First-principles data

r2SCAN run on (11-2)-oriented intermetallic Tm13In2 surface (P-1) finished: work function Φ = 3.44 eV
r2SCAN+U run on Bi7Cu16SeO32 (C2) finished: V/N = 11.5 Å³/atom